Computed values

USbTe (P4/nmm), Vac_Te×, 24-atom supercell by HSE06 -> near-Fermi-level density of states (DOS, window half-width ≈ 0.4 eV) 0.364 states/eV per atom, spin polarization near EF 48.76 %, net μ_spin per cell 23.48 Bohr magnetons, highest spin magnetic moment among all atomic sites 2.698 Bohr magnetons
Sr2PbGe2 (Cmmm), (100) surface, 4.0 Å film by HSE06 (remark: doubtful: it includes the strain energy of another functional's geometry) -> surface energy per unit area 0.77 J m-2
Zn3Be3Si5GeAs12 (P1) by r²SCAN -> average distance between Ge and its 4 nearest neighbours 2.435 angstrom
BaAg2Al2 intermetallic (I4/mmm) by HSE06 -> near-Fermi-level density of states (DOS, window half-width ≈ 0.4 eV) 0.433 states/eV per atom
PtNi2Cu3 intermetallic (R-3m) by GGA-PBEsol (remark: without LO-TO splitting) -> highest optical phonon frequency at Γ 278 1/cm
HfIrIn intermetallic (P-62m), (10-10) face, 22.1 Å thin film by GGA-PBEsol -> surface energy per unit area 2.00 J m-2
Pd3AuSn2Sb6 (palladium gold tin antimonide) (R-3), Cu_Pd, substituted fraction x = 1/6 by r²SCAN -> energy of substitution 1.34 eV
ScZr2P (scandium zirconium phosphide) (Cmcm) by MS-PBEl -> near-Fermi-level density of states (DOS, window half-width ≈ 0.2 eV) 0.937 states/eV per atom